DFT results

Calculations on Be-doped wurtzite ZnO with Be on 25% of cation sites ((0001) film biaxially strained by -3%, one Zn36Be12O48 SQS, P reversal in 48 f.u., lowest path found, path unconstrained) with HSE06 on r2SCAN+rVV10 geometries (remark: not checked against measurements) yield a transition-state energy for polarization switching, relative to the initial polar state of 28.4 meV per formula unit.